wurtzite Al0.67Sc0.33N with Ga on 8.33% of the cation sites, stress-free, one quasi-random Al28Sc16Ga4N48 cell
functional: r2SCAN+rVV10
mean Bader charge of Al: 2.49 e
mean Bader charge of Sc: 1.88 e
mean Bader charge of Ga: 1.63 e
mean Bader charge of N: -2.22 e

dual cation-doped m-HfO$_{2}$ (P21/c) with Al on 6.25% and Ce on 3.12% of cation sites and charge-compensating vacancies on 1.56% of O sites, stress-free, one quasi-random Hf29Al2CeO63 cell
functional: r2SCAN+rVV10
mean Bader charge of Al: 2.59 e
mean Bader charge of Hf: 2.72 e
mean Bader charge of Ce: 2.40 e
mean Bader charge of O: -1.37 e

wz-AlN with Ge and compensating vacancies on 6.25% and 2.08% of the cation lattice sites, respectively, stress-free, one quasi-random Al44Ge3N48 cell
functional: r2SCAN+rVV10
mean Bader charge of Al: 2.50 e
mean Bader charge of Ge: 2.08 e
mean Bader charge of N: -2.42 e

monoclinic (P21/c) Hf0.5Zr0.5O2 with Al on 6.25% of the cation sites, compensating vacancies on 1.56% of the O sites and uncompensated vacancies on 3.12% of the O sites, stress-free, one quasi-random Hf15Zr15Al2O61 cell
functional: r2SCAN+rVV10
mean Bader charge of Al: 2.59 e
mean Bader charge of Hf: 2.66 e
mean Bader charge of Zr: 2.58 e
mean Bader charge of O: -1.37 e